Computed values

cubic diamond (C), Mo interstitial (Moᵢ) by DD-RSH-CAM (remark: a lower state may be missing; not converged with the cell's size; this method missed its lab check on levels) => ZPL energy for electron capture by the +1 charge state 4.57 eV, relaxation energy for electron capture in charge state +1 0.43 eV, mean energy of the phonons coupled to electron capture by a center of charge +1 107 meV, Huang–Rhys factor (lower bound) for electron capture in the +1 charge state 4.0, classical barrier for nonradiative electron capture in the +1 charge state 10.04 eV, luminescence peak if a centre of charge +1 captures an electron radiatively 4.14 eV
amorphous mixed oxide of indium, gallium and zinc in the atomic proportions 2:1:3, O atom (bonded to 1 In and 3 Zn at 1.92 to 2.11 Å), melt-quench model no. 2, without defects by LAK on r2SCAN geometries (remark: such values missed their lab check; a learned potential made the glass) => C_Q (e²qQ/h) of ¹⁷O 2.11 MHz
Ge-I, substitutional Sn (Sn(Ge)), lowest-energy configuration for each charge state by DD-r2SCAN => relaxation volume in charge state 0 10.9 Å^3, rate of change of formation energy with (001) in-plane biaxial tensile strain at charge 0 -65 meV/%, strain derivative of the defect formation energy under uniaxial tension along [110], charge state 0 -32 meV/%
HF-modified hydroxylated α-quartz SiO₂(0001), starting from 9.7 geminal silanols per nm² and adsorbing 5.6 HF per nm², reaction HF(g) → HF(surface, split or whole), cell area 1.44 nm² by RPBE//r2SCAN+rVV10 (remark: not checked against measurements) => average reaction energy from zero to this coverage -0.45 eV, mean ΔE_rxn from 4.2 nm⁻² up to this coverage -0.15 eV
β-Si₃N₄(0001) surface with OH and NH densities of 6.0 and 6.0 nm⁻², respectively, reaction O-H* + HfCpCl3 → O-Hf(C5H5)Cl2* + HCl (HfCpCl3 = trichloro(cyclopentadienyl)hafnium), supercell area of 1.50 nm² by rev-vdW-DF2//r2SCAN+rVV10 (remark: r2SCAN+rVV10 missed its lab check on barriers; the slab has a lower form) => apparent activation energy relative to the separated reactants 0.06 eV
amorphous mixed oxide of indium, gallium and zinc in the atomic proportions 2:1:2, O atom (bonded to 4 In; 3.62 Å from the defect) at an O vacancy (charge +2; the missing O was bonded to 2 In, 1 Ga and 1 Zn; nearest metals Zn at 2.0 Å, Ga at 2.4 Å, In at 2.4 Å, In at 2.4 Å and Zn at 3.2 Å) by r²SCAN (remark: such values missed their lab check; a learned potential made the glass; includes a lasting rearrangement of the glass) => C_Q (e²qQ/h) of ¹⁷O -0.68 MHz, electric field gradient asymmetry parameter 0.27
MoOBr/Mo(321) by r2SCAN+rVV10//rev-vdW-DF2 (remark: the same calculation in rev-vdW-DF2 missed its lab check on binding energies; some starts fell apart, so it may be short-lived) => harmonic Gibbs free energy of adsorption at 10 Pa and 200 °C -5.68 eV, harmonic Gibbs free energy of adsorption at 10 Pa and 300 °C -5.38 eV, harmonic Gibbs free energy of adsorption at 10 Pa and 400 °C -5.09 eV
clean (110) facet of W, reaction SiH3(NSi2H6) → Si3NH7* + H* + H* (in which further bonds part too), 10 Pa gas pressure, 1.13 nm² cell by transition-state theory on r2SCAN+rVV10 (remark: this method missed its lab check on sticking probabilities; assumes that the H is carried off; no saddle was found; other bonds change too; the path is probably at a poor site; with estimated vibrations) => log10(r_net / s⁻¹) per site at 150 °C, competing reactions neglected -4.7, log10(r_net / s⁻¹) per site at 250 °C, competing reactions neglected -1.3, log10(r_net / s⁻¹) per site at 350 °C, competing reactions neglected 1.1, log10(r_net / s⁻¹) per site at 450 °C, competing reactions neglected 2.7
reaction [Al(H₂O)₆]³⁺ + C₄H₄O₆²⁻ ⇌ [Al(C₄H₄O₆)(H₂O)₄]⁺ + 2 H₂O in aqueous solution, ligand, in any protonation state: L-tartrate by DLPNO-CCSD(T)/CBS//B3LYP-D4 plus ωB97M-V/SMD solvation with no outer waters (remark: the same calculation in ωB97M-V/SMD missed its lab check; the method's mean absolute error on like measurements is 9.5 log units) => log10 of the stability constant at 25 °C 20.8
amorphous mixed oxide of indium, gallium and zinc in the atomic proportions 1:1:2, O atom (bonded to 1 In and 3 Zn; 3.25 Å from the defect) at an O vacancy (charge +2; the missing O was bonded to 1 In, 1 Ga and 2 Zn; nearest metals Zn at 1.8 Å, In at 2.3 Å, Zn at 2.5 Å, Zn at 3.0 Å and Ga at 3.1 Å) by HSE06 on r2SCAN geometries (remark: such values missed their lab check; a learned potential made the glass; includes a lasting rearrangement of the glass) => C_Q (e²qQ/h) of ¹⁷O 5.47 MHz
amorphous HfO₂ with 6.7 OH per 100 Å² of surface, dichlorobis(cyclopentadienyl)hafnium adsorbed on a full inhibitor layer of (dimethylamino)trimethylsilane (bound by SiMe3(NMe2) + H* → SiC3H9* + C2H7N; 2.5 per nm²), supercell area of 1.19 nm² by transition-state theory on rev-vdW-DF2//r2SCAN+rVV10 (remark: not checked against measurements; one patch of a glass that a learned potential made; with estimated vibrations) => Arrhenius E_a for molecular desorption at 250 °C 0.55 eV, log10 of the molecular desorption rate constant in s⁻¹ at 150 °C 11.1, log10 of the molecular desorption rate constant in s⁻¹ at 250 °C 12.3
gas-phase dissociative ionization e⁻ + AlH(SiMe3) → Al(SiMe3)⁺ + H + 2 e⁻ by ωB97M-V//ωB97X-D3(BJ) (remark: not checked against measurements) => thermochemical onset at 0 K 8.69 eV
Zn(C₂H₅)(acac) on Rh(111), acac: acetylacetonate by r2SCAN+rVV10//rev-vdW-DF2 (remark: the same calculation in rev-vdW-DF2 missed its lab check; the slab's lower magnetic state isn't used) => adsorption energy E_ads (negative = bound) -3.03 eV, formation energy ΔE_f with respect to solid zinc and gaseous CH₄, H₂O and H₂ 4.85 eV
oxidative addition reaction Ir(Me-amd)(CO)₂(g) + HCl(g) → IrH(Me-amd)Cl(CO)₂(g), Me-amd: N,N'-dimethylacetamidinate by ωB97X-D3(BJ) (remark: the path may end in a higher isomer of the product) => reaction entropy ΔS_r (298 K, 1 bar) -168.1 J/(mol K), zero-point energy correction to the reaction enthalpy 12.3 kJ mol⁻¹
the reaction HN(CH3)2* → N(CH3)2* + H* on Si-terminated NiSi2(111) by harmonic transition-state theory on r2SCAN+rVV10//rev-vdW-DF2 (remark: the same calculation in rev-vdW-DF2 missed its lab check on barriers) => log10 of the forward rate constant in s⁻¹ at 200 °C 2.6, log10 of the forward rate constant in s⁻¹ at 300 °C 4.4, log10 of the forward rate constant in s⁻¹ at 400 °C 5.6, log10 k_b (s⁻¹ per site, unit coverages) at 300 °C 1.0, log10 of the reaction probability per incident gas molecule at 300 °C -1.7
otherwise H-terminated Si(110), reaction SiH2Br2(g) → SiH2Br* + Br* (dissociative adsorption) at two bonded surface atoms (bare Si and bare Si), simulation cell of area 1.25 nm² by r2SCAN+rVV10 => Si-Si distance at the transition state (a bond that the reaction forms) 3.06 Å, TS bond length of the new Br-Si bond 2.55 Å, saddle-point distance R(Si···Br) of the bond broken in the reaction 2.33 Å
gaseous SiCl4(PMe3), name: tetrachloro(trimethylphosphine)silicon by ωB97M-V//ωB97X-D3(BJ) => Cl 3p component of the MO hosting the attached electron after geometry relaxation of the anion 31 %, Si 3s component of the MO hosting the attached electron after geometry relaxation of the anion 31 %, Si 3p component of the MO hosting the attached electron after geometry relaxation of the anion 17 %, P 3p component of the MO hosting the attached electron after geometry relaxation of the anion 7 %, P 3s component of the MO hosting the attached electron after geometry relaxation of the anion 4 %, fraction of the relaxed anion's excess-electron orbital outside the occupied free-atom shells 5 %
W-substituted SrTiO₃ perovskite (1 W replacing Ti, 1 Sr vacancy, 4-f.u. cell), stress-free P1 structure, lowest-energy arrangement identified by DD-PBE0 on r2SCAN+rVV10 geometries (remark: not checked against measurements) => computed bandgap 2.6 eV
the aqueous cleavage of the Ge-H bond of GeH(GeH3)(OH)-H (a cluster model of germanium) by OH⁻, 3 further explicit waters, etchant at 1 mol/L, associative path by r2SCAN-D4/SMD//B3LYP-D4 (remark: this method missed its lab check; ωB97M-V's barriers for Ge and SiGe are far above those from measured etch rates) => activation free energy at 25 °C (largest rise from the reactants or any earlier minimum) 104.5 kJ mol⁻¹, per-bond log10 TST rate (rate in s⁻¹) for 1 M etchant at T = 25 °C -5.5
Ni(100) with adsorbed NH₃ and no other surface species or termination layer, 1.04 intact molecules per nm² by RPBE (remark: the same calculation in r2SCAN+rVV10 missed its lab check) => adsorption energy (negative if bound) -0.62 eV
gaseous Ta(OH)⁺, quartet, cation of: hydroxotantalum by r2SCAN-D4//ωB97X-D3(BJ) (remark: the doublet is spin-contaminated, so the true gap may differ much; a ground state's spin is unsure) => doublet-state electronic energy with respect to the quartet state 0.23 eV
gas-phase reaction Al(N(CH3)2)2(acac) → Al(N(CH3)2)2 + acac, acac: acetylacetonate by RPBE//PBE0-D3(BJ) (remark: not checked against measurements) => enthalpy change for the reaction at 298 K 472.4 kJ mol⁻¹
HfCp(NMe2)3 adsorbed on bare anatase TiO2(101), 0.52 intact molecules per nm² by rev-vdW-DF2//r2SCAN+rVV10 (remark: not checked against measurements; the gap nearly closes, so it's sensitive to the cell and method) => adsorption energy (negative if bound) -1.15 eV
aqueous complex formation ([Mn(H₂O)₆]^2+ + C₂H₂N₃^- = [Mn(C₂H₂N₃)(H₂O)₅]^+ + H₂O), ligand, in any protonation state: 1,2,4-triazole by r2SCAN-D4/SMD//B3LYP-D4 with no outer waters (remark: the same calculation in ωB97M-V/SMD missed its lab check; the method's mean absolute error on like measurements is 8.8 log units) => log10 of the stability constant at 25 °C 8.7
4H-SiC, Nb substitutional on Si (Nb(Si)), at a cubic (k) Si lattice site, total spin moment 0 μB in the +1 charge state and 1 μB in the 0 charge state by HSE06 (remark: such values missed their lab check) => luminescence band width at 0 K for capture of an electron by the defect with charge +1 0.34 eV, luminescence band width at 0 K for capture of a hole by the defect with charge 0 0.36 eV
H-terminated Si₀.₅Ge₀.₅(100)-(2×1) surface with one H per dimer atom, etch step (*Ge)2(*SiH)GeH + Cl2(g) → (*Ge)(*SiH)GeHCl + *GeCl (Cl2 breaking the Ge-Ge back bond), cell area 1.22 nm² by r2SCAN+rVV10 (remark: not checked against measurements; one random arrangement of the alloy) => adsorption energy E_ads prior to reaction, with negative values for exothermic adsorption -0.30 eV, reaction energy relative to the separated reactants -1.85 eV
a-InGaZnO₄ cooled at a rate of 270 × 10¹² K/s, O atom (bonded to 3 In and 1 Ga at 1.88 to 2.32 Å), melt-quench model no. 8, without defects by LAK on r2SCAN geometries (remark: such values missed their lab check; a learned potential made the glass; the sign means little, as η is near 1) => C_Q (e²qQ/h) of ¹⁷O -1.93 MHz
tungsten at the coincidence interface joining Ru(0001) to β-Si₃N₄(0001), area per solute 1.58 nm², supercell with 25:3 surface cells, rotation angle 30°, in-plane strains in Si₃N₄ of 2.6% and 2.6% by r²SCAN (remark: not checked against measurements; an idealized interface, with no sites tried inside the Si3N4; may not be fully relaxed; includes a transfer of charge that parted faces wouldn't have) => solute segregation energy to the free Si₃N₄ fracture surface relative to a substitutional site in bulk Ru (negative if bound) 2.48 eV
amorphous mixed oxide of indium, gallium and zinc in the atomic proportions 4:2:3, Ga atom (bonded to 5 O; 3.78 Å from the defect) at an O vacancy holding one H (charge -1; as H on metal; the missing O was bonded to 2 In and 1 Ga; nearest metals In at 1.9 Å, In at 2.1 Å, Ga at 2.9 Å, In at 3.1 Å and Ga at 3.2 Å) by r²SCAN (remark: not checked against measurements; a learned potential made the glass; it may ionize in a larger cell; metals trap two of the electrons, and in HSE06 such forms are almost never as stable as charge +1; includes a lasting rearrangement of the glass; without the cell's charged background, about 0.2 eV higher per unit of positive charge; with the core hole its sign may differ) => initial-state Ga 1s binding energy relative to the average for gallium in the defect-free film -0.12 eV, ΔE_B(Ga 1s, initial state) with respect to the same site in the defect-free cell 0.15 eV
gas-phase dissociation NEt3 → CH3CH2N(CH2)CH2CH3 + CH3, parent molecule: triethylamine by PBE0-D3(BJ)//ωB97X-D3(BJ) (remark: not checked against measurements) => energy required to break the bond at T = 0 K 3.24 eV
CH₃CH(CH₃)NCHCHNC(CH₃)CH₃ adsorbed on NiSi(111) exposing both Ni and Si atoms by rev-vdW-DF2 (remark: the surface itself rearranges) => net Bader charge of the adsorbate -2.04 e, work function shift on adsorption at 1 adsorbate per 1.54 nm² -1.36 eV, highest unscaled harmonic adsorbate frequency ω_max 3046 cm^-1
gaseous SiCl2(OMe2)⁺, doublet, cation of: dichloro(dimethyl ether)silicon by ωB97X-D3(BJ) => zero point energy (ZPE) 2.366 eV